Computed values

InGaSSe (No. 187); HSE06@PBE; calculated smallest direct gap 1.304 eV
WMoO6 (P4cc); PBE0@PBE; calculated smallest direct gap 3.124 eV